Simulation summary

Os (osmium) (No. 194), fluorine hopping between interstitial positions, rate-limiting transition state for 3D diffusion, F adjacent to 4 Os by DFT-r2SCAN → minimum F-Os distance 1.93 Å, shortest distance from F to any Os site of the undistorted host lattice 1.58 Å, site-to-site distance d for the F jump 1.58 Å